Computed values

* Ge5Te6 (C2/m), neutral missing Ge atom (VGe) (site 1 of 3), supercell size: 33 atoms: HISS density of states within about 0.4 eV of the Fermi level 0.452 states/eV per atom
* Ca3CoIn3Sn2 (P-62m), Mg at the Sn position (MgSn), 1 of 6 replaced: DFT-HSE06 density of states within about 0.4 eV of the Fermi level 0.332 states/eV per atom
* PtAg2Cu3 (Pmmm): DFT-HSE06 density of states within about 0.4 eV of the Fermi level 0.261 states/eV per atom
* CoNiCuAl2 (P3m1), neutral missing Cu atom (VCu), supercell size: 30 atoms: WC density of states within about 0.4 eV of the Fermi level 0.615 states/eV per atom